Computed values

We ran r2SCAN on HSE06 geometries on the complex formed by a zirconium-for-hafnium substitution and an oxygen vacancy defect in baddeleyite-type HfO₂ (charge -1, spin 1/2, on the O site with 4 Hf at a mean 2.20 Å, about C1 symmetry, nucleus: Hf with 7 O at 2.05 to 2.26 Å, 3.41 Å from the atom with the most spin) (remark: hardly checked against measurements for such a metal; the orbital term is left out, and may be large; the isotropic part lacks core polarization) and found that its isotropic component of the ¹⁷⁷Hf hyperfine tensor is 6.79 MHz and its ¹⁷⁷Hf dipolar HFC A_dip (A∥ = A_iso + 2A_dip) is -0.18 MHz.